First-principles data

optB88-vdW//rev-vdW-DF2 run on CH3C(CH2)C(CH3)CHO* + O* -> CH3C(CH)C(CH3)CHO* + OH* on Ru (10-15) (remark: not checked against measurements) finished: surface reaction energy ΔE, each adsorbate in its own cell = 0.77 eV
optB88-vdW//rev-vdW-DF2 run on HF* → F* + H* on F-precovered Mo(110) (7.1 F atoms/nm²), 1.12 nm² cell (remark: not checked against measurements; the layer rearranges into a higher form than its reference, and a lower one may exist; an adsorbed state may be short-lived) finished: surface reaction energy ΔE, each adsorbate in its own cell = -1.14 eV